DFT results

crystal; symmetry; method; remark; result
Ba2FeCmO6; Fm-3m, #225; r2SCAN+U; -; "magnetic moment on the iron atom 3.68 μ_B; Cm local moment mCm 5.57 μ_B; magnetic moment on the oxygen atom -0.03 μ_B"
Ca2MgPt4Sn3 intermetallic; P-4m2, #115; r²SCAN; -; "imaginary dielectric function ε2 (interband only) at 3 eV 7.6; imaginary dielectric function ε2 (interband only) at 5 eV 5.7"
Cs4CuSb2Cl12; C2/m; r2SCAN+U+rVV10; -; Cu spin moment magnitude (with SOC) 0.41 μ_B
scheelite-type NaTcO4; -; HSE; -; "calculated smallest direct band-gap energy Eg,dir 4.21 eV; calculated Eg (with SOC) 4.21 eV"
Y4GeTe3; Cmmm; r2SCAN+rVV10; -; "number of electrons in occupied 4d states per Y atom 2.1; number of electrons in occupied 4s states per Ge atom 1.4; centroid of the occupied Ge 4s PDOS (EF = 0) -8.58 eV; number of electrons in occupied 4p states per Ge atom 3.3; centroid of the occupied Ge 4p PDOS (EF = 0) -2.13 eV; number of electrons in occupied 5s states per Te atom 1.6"
WNi4Ru intermetallic; Cmmm, #65; r²SCAN; -; "imaginary dielectric function ε2 (interband only) at 0.5 eV 93; imaginary dielectric function ε2 (interband only) at 0.75 eV 69; imaginary dielectric function ε2 (interband only) at 1 eV 67; imaginary dielectric function ε2 (interband only) at 1.25 eV 62; imaginary dielectric function ε2 (interband only) at 1.5 eV 53; imaginary dielectric function ε2 (interband only) at 2 eV 31"
cesium sulfide Cs2S3; Cmc2_1, #36; r2SCAN+rVV10 shifted to the HSE06 gap; -; "calculated offset of the absorption onset above the band gap 0.20 eV; absorption threshold for vertical transitions at α = 10 μm⁻¹ 3.88 eV; direct contribution to the absorption coefficient at 589 nm 0.00 per μm; theoretical maximum power conversion efficiency of a 0.5 μm thick solar cell from direct absorption 9.8 %"
thulium indium sulfide Tm3InS6; Pnnm, #58; HSE; 4f levels left out; calculated band gap Eg 1.85 eV
LaPd2Bi2 intermetallic; P4/nmm, #129; r2SCAN+rVV10; -; avg. Im ε_inter for λ from 800 to 2500 nm 32
AuScS2; P2/c; r²SCAN; -; mean atomic volume 21.7 Å^3/atom
potassium plutonium fluoride KPu2F8; C2/m, #12; r2SCAN+U; -; "ρ × λ (worst axis) 733 ×10⁻¹⁶ Ω m²; spin polarisation of the current 100 %"
Ti2TaPt3 intermetallic; Imma, #74; r²SCAN; -; "mean atoms-in-molecules (AIM) basin volume for Ti 9.8 Å^3; mean atoms-in-molecules (AIM) basin volume for Ta 13.7 Å^3; mean atoms-in-molecules (AIM) basin volume for Pt 20.1 Å^3"
La3Ni4In7; C2/m; r²SCAN; -; enthalpy of formation -0.46 eV/atom
CoS2O6F2; P-3, #147; r2SCAN+U+rVV10; -; mean atomic spin moment of cobalt including its induced spin density 3 μ_B
La4Sb2AsS; P2/m, #10; r2SCAN+rVV10; -; "average La Bader charge 1.61 e; average Sb Bader charge -1.62 e; average As Bader charge -1.74 e; average S Bader charge -1.47 e"
MgZrRuSn intermetallic; F-43m, #216; r²SCAN; -; me* 0.74 mₑ